Calculated properties

TiB2 (space group P6/mmm), interstitial Cu | DFT-r2SCAN (remark: not checked against measurements; may not be converged with the cell's size; it pushes an atom of B off its site) | E_sol(Cu) vs. bulk Cu: 8.04 eV